We ran unimolecular rate theory on ωB97M-V//PBE0-D3(BJ) on gaseous Ru(PF3)5 (10 Pa in 100 Pa of N2) (remark: this method missed its lab check on main-group rates) and found that its log10 of the upper limit to the total single-step unimolecular decomposition rate in s⁻¹ at 200 °C is 0.1.